Calculated properties

BaSr<sub>6</sub>Ir (C2/c)
functional: r2SCAN meta-GGA
volume dependence of the magnetic moment, ∂ln m/∂ln V: -0.81
K: 11.8 GPa